## S3 Te5 W4 (space group P3m1)
rVV10 results
mean atomic volume: 23.2 A^3/atom